DFT results

We ran r2SCAN meta-GGA on the (001) surface of Pb15PdS32 (I4) and found that its surface energy per unit area is 0.31 J m⁻².